Calculated properties

According to PET-MAD-S 1.6 (machine-learned potential), hexagonal LaCl3 in P63/m (-1.6% biaxial strain in the (0001) plane) has a V/N of 26.5 Å³ per atom.
According to RPBE, MnCd in Pm-3m, cubic (remark: not the ground state) has an electronic density of states near the Fermi level (within about 0.2 eV) of 0.713 states/eV per atom, a mean Fermi velocity ⟨vF⟩ of 5.001 10⁵ m/s, a spin polarisation in the vicinity of the Fermi level of -56.60 %, a Voigt–Reuss–Hill shear modulus of 23.94 GPa, an aggregate Young's modulus Y (VRH) of 63.72 GPa and an elastic modulus C11 of 70.07 GPa.